{"compound": "interstitial F at the Σ5 (310)[001] symmetric tilt grain boundary in L12 Al3Sc", "system": "0.95 solute atoms per nm²", "method": "RPBE", "remark": "not checked against measurements", "segregation energy from the same sort of site in bulk Al3Sc (negative if bound) at the most stable site [eV]": -1.30}